First-principles data

Task: estimate the r2SCAN meta-GGA result for Co6P4Ti in P-6m2.
Answer: log-log slope of magnetic moment versus volume 0.90 and bulk modulus B 230 GPa